{"compound": "Cu2Cd(CN)4", "space_group": "C2/m", "method": "DFT (r2SCAN)", "computed lowest direct bandgap [eV]": 2.59}
{"compound": "RbZnIn2P3", "space_group": "P3m1", "method": "hybrid DFT (HSE06)", "computed lowest direct bandgap [eV]": 1.55}